Computed values

Within r²SCAN, BeFe2W [Fm-3m] is found to have a bulk elastic modulus of 162 GPa. Within r²SCAN, Co2Mn3Si [Fd-3m] is found to have a bulk elastic modulus of 147 GPa. Within r²SCAN, CdTi3C2 [P-3m1] is found to have a bulk elastic modulus of 148 GPa. Within r²SCAN, Ni5Sr10O19 [C2/m] is found to have a bulk elastic modulus of 122 GPa.